Simulation summary

| Compound | Space group | System | Functional | Remark | Result |
|---|---|---|---|---|---|
| Zn-substituted (112)[1-10] STGB (Si site) of C11b MoSi2 | - | solute coverage 1.22 atoms/nm² | r2SCAN + Landauer transport | this method missed its lab check on pure metals' clean boundaries; may not be converged; sensitive to the cell, as the crystal has few channels | specific resistance added to the clean boundary's 10.7 fΩ m²; specific resistance 25.6 fΩ m²; mean electron reflection probability 76.8 %; Landauer conductance per area 0.03007 ×10¹⁵ S/m² |
| CrB-type niobium monoboride | Cmcm, orthorhombic | - | optB88-vdW//rev-vdW-DF2 | not checked against measurements | harmonic enthalpy of formation at 298 K -0.756 eV/atom |